First-principles data

TiVO4 (space group P-42_1m) | MACE-MPA-0 (machine-learned potential) | atomic volume: 10.5 Å3/atom
ordered Ba0.5Ca0.5RuO3 (space group Pmn2_1), under 5 GPa | DFT-PBEsol | atomic volume: 11.6 Å3/atom
TaVZr2Se8 (space group P-1) | r²SCAN+rVV10 | density: 6.058 g/cm³ | mean nearest-neighbour (NN) spacing: 2.595 Å | unit-cell parameter a: 7.134 Å | cell parameter along the b axis: 7.188 Å | c: 7.323 Å | Zr-site bond length averaged over the 6 nearest neighbours: 2.672 Å
strontium metatantalate (SrTa2O6) (space group C2/m), (100) biaxial strain, ε = +1.5% | DFT (r2SCAN) | calculated smallest direct gap: 4.562 eV [lab value: unstrained SrTa2O6 (orthorhombic, Pnma): band gap = 4.4 eV]
Fe7Ni (space group Pmmm), (100) biaxial strain, ε = +2% | DFT-PBEsol | calculated band gap: 0.00 eV
Ca2CdO3 (space group P-3m1) | MACE-MPA-0 (machine-learned potential) | ΔHf: -2.47 eV atom⁻¹
Ni3B2 (space group P4/mbm), under 6 GPa | hybrid DFT (HSE06) | N(E) within ~0.2 eV of EF: 0.347 states/eV per atom
ScCoCuSn (space group F-43m) | DFT (r2SCAN) | ΔHf: -0.26 eV atom⁻¹
HgAl2O4 (space group P-42m) | DFT-PBEsol | ΔHf: -2.16 eV atom⁻¹
RbCr5S8 (space group C2/m), +1% biaxial strain in the (001) plane | mTASK | total magnetic moment per atom: 1.07 μB/atom
YMgAl4 (space group F-43m) | MACE-MPA-0 (machine-learned potential) | ΔHf: -0.25 eV atom⁻¹
MgMnF6 (space group Fm-3m), magnetic configuration: parallel | optPBE-vdW | largest local spin magnetic moment μ_spin: 2.636 μB
Mn2Co2Al7 (space group C2/m), (001) biaxial strain, ε = +1% | DFT (r2SCAN) | unit-cell parameter a: 6.282 Å | cell parameter along the b axis: 7.786 Å | c: 6.404 Å | density: 4.557 g/cm³ | mean nearest-neighbour (NN) spacing: 2.452 Å | min. Al–1NN distance: 2.425 Å
zinc aluminate spinel (space group Fd-3m), (111)-plane biaxial strain: +3.6%, cell clamped out of plane | GLLB-SC | average electron effective mass: 0.38 m_0
PbHgSeTe (space group P3m1) | PET-MAD-S 1.6 (machine-learned potential) | ΔHf: -0.28 eV atom⁻¹
SnBrI (space group Pnma) | DD-PBE0 | calculated smallest direct gap: 3.201 eV